According to r²SCAN+rVV10, antipolar Pbca-ZrO2 with 9.38% of the host cations replaced by strontium and 4.69% of the oxygen sites left vacant to compensate (0 GPa, Zr29Sr3O61 quasirandom supercell, single configuration) (remark: not checked against measurements) has a minimum pseudocubic lattice parameter of 5.067 Å, a bpc (apc ≤ bpc ≤ cpc) of 5.174 Å and a length of the longest pseudocubic cell edge of 5.295 Å.

According to transition-state theory on ωB97M-V//PBE0-D3(BJ), the gas-phase reaction GaH2Et → GaH3 + C2H4 (remark: not checked against measurements) has a log10[k∞(200 °C)/s⁻¹] of -3.1, a log10[k∞(300 °C)/s⁻¹] of -0.4 and a log10[k∞(400 °C)/s⁻¹] of 1.5.

According to r²SCAN+rVV10, bis(ethylbenzene)molybdenum adsorbed on a full inhibitor layer of acetic acid (bound by AcOH + OH* → C2H3O2* + H2O; 5.4 per nm²) on amorphous Al2O3 surface with an OH density of 7.2 nm⁻² (slab cell with a surface area of 1.11 nm²) (remark: one patch of a glass that a learned potential made; the reference layer relaxed to a lower form; the slab has a lower form) has a nearest-neighbor distance from the molecule's H to inhibitor O of 2.30 Å, a precursor Mo height relative to the top of the undisturbed layer (highest heavy atom) of 2.8 Å and a net Bader charge on the adsorbed molecule of 0.02 e.

At the HSE06 level, a missing Si atom (VSi) in zinc blende Si0.5Ge0.5 (space group F-43m) (ordered compound, not a random alloy, M_tot(q = -1) = 3 μB, M_tot(q = -2) = 2 μB) (remark: the spin is unsure) shows a mass-weighted lattice relaxation ΔQ between the -1 and -2 charge states of 3.26 amu^½ Å and a largest atomic displacement between the -1 and -2 charge states of 0.16 Å.

According to DD-PBE0 + transition-state theory with r²SCAN prefactors, interstitial H in amorphous In-Ga-Zn oxide (In:Ga:Zn = 2:3:1) (174-atom sample no. 8) (remark: a learned potential made the glass; the activation energy is too high, to judge by measurements; the highest saddle's energy is only estimated) has an activation energy for defect diffusion (charge +1, 100–400 °C) of 1.31 eV and a log10 of the pre-exponential factor of the diffusion coefficient in cm²/s, q = +1, from 100 to 400 °C of -1.4.

According to HSE06, a Si substitutional on N (SiN) in AlN (charge +1, spin 1, about Cs symmetry, nucleus: N with 4 Al at 1.86 to 1.90 Å, 3.04 Å from the atom with the most spin, mean of 2 alike) has a ¹⁴N isotropic hyperfine coupling constant of 8.12 MHz, an axial part b of the ¹⁴N hyperfine interaction (A∥ = a_iso + 2b) of 2.25 MHz, a CQ(¹⁴N) of 0.26 MHz, an asymmetry parameter η of 0.79, a spin density integrated over the atom's Voronoi cell of 0.087 electrons and a Ns↑ − Ns↓ in the atom's PAW sphere of 0.006 electrons.

At the r²SCAN+rVV10 level, the reaction Ru(EtCp)2 → C14H17Ru* + H* (by C-H scission; Ru(EtCp)2 = bis(ethylcyclopentadienyl)ruthenium) at a full inhibitor layer of (dimethylamino)trimethylsilane (bound by SiMe3(NMe2) + H* → SiC3H9* + C2H7N; 2.5 per nm²) on disordered RuO2 layer on Ru(0001), with 3.8 OH per nm² (a model of ruthenium's native oxide) (slab cell with a surface area of 1.57 nm²) (remark: not checked against measurements; a product has no bond to the surface, and might desorb; one patch of a glass that a learned potential made) shows a reaction energy from the separated reactants to the adsorbed products of 1.21 eV.

At the ωB97M-V//PBE0-D3(BJ) level, the gas-phase reaction PH2(NEt2) → PH2(NHEt) + C2H4 (remark: not checked against measurements) shows an enthalpy of activation, ΔH‡, at T = 298 K for one step of 285.3 kJ/mol, a ΔG^‡ for one step at 298 K, 1 bar of 286 kJ/mol, a ΔG^‡ for one step at 500 K, 1 bar of 286 kJ/mol and a ΔG^‡ for one step at 700 K, 1 bar of 285 kJ/mol.

According to ωB97X-D3(BJ), gaseous PbH4⁺ (doublet, in loosely held pieces, cation of: lead tetrahydride) has a shortest Pb–H distance of 1.779 Å.

According to r²SCAN on HSE06 geometries, F on C's site in C (space group Fd-3m) (charge +2, spin 1/2, about C3v symmetry, nucleus: C with 4 C at 1.53 to 1.55 Å, 2.53 Å from the atom with the most spin, mean of 3 alike, the higher in isotropic coupling's size of 2 such) (remark: in a test radical the isotropic part was over 25% off the all-electron value) has a ¹³C isotropic hyperfine parameter a_iso of 11.8 MHz and a ¹³C anisotropic hyperfine parameter b (A∥ = a + 2b) of 1.05 MHz.

According to scalar-relativistic MP2, an isolated neutral Al–Se atom pair (lowest-energy state found, classical scattering from the repulsive branch, as a function of c.m. collision energy) (remark: not checked against measurements; the basis may hold a barely bound electron too tightly) has a MTCS at 1000 eV of 0.951 Å² and a MTCS at 3000 eV of 0.436 Å².

At the optB88-vdW//r²SCAN+rVV10 level, SiH4 adsorbed on bare Ge(100), with buckled dimers (p(2×2)) (1.28 nm² cell) (remark: not checked against measurements) shows a molecular adsorption energy, E(surface + molecule) − E(surface) − E(molecule) of -0.33 eV.

According to r²SCAN+rVV10, the reaction SiH2CH3* + H* → SiH2* + CH4(g) (elimination from an adsorbed fragment; the group's CH3 leaves with the other site's H) at two neighbouring atoms of a step's edge (Si-SiH2CH3 and Si-H) on stepped silicon (001)-(2×1) surface, nonrebonded SB edge structure, all other surface sites capped by H (lateral cell area of 4.73 nm²) (remark: not checked against measurements) has a ΔE_rxn (separated products, best site found) of 0.94 eV.

At the PBE0-D3(BJ)//ωB97X-D3(BJ) level, the electron-induced dipolar dissociation of gaseous BrF4 into F⁻ and BrF3⁺ (remark: not checked against measurements) shows a thermochemical threshold at 0 K of 9.90 eV.

According to PBE0-D3(BJ)/SMD//B3LYP-D4 with 12 explicit outer waters, the aqueous half-reaction [PtCl2(OH)2(H2O)2] + 2 H⁺ + 2 e⁻ ⇌ [PtCl2(H2O)2] + 2 H2O (remark: the method's mean absolute error on like measurements is 0.19 V) has a standard-state reduction potential referenced to SHE of 1.12 V.

At the r²SCAN+rVV10 level, Hf(OMe)4 adsorbed on bare Ru(0001) (intact molecule, surface coverage 0.99 nm^-2) shows a minimum Hf-Ru distance between adsorbate Hf and surface Ru of 2.60 Å, a minimum O-Ru distance between adsorbate O and surface Ru of 2.14 Å, a largest change in Hf–O bond distance upon adsorption of 0.195 Å and a largest change in C–O bond distance upon adsorption of 0.025 Å.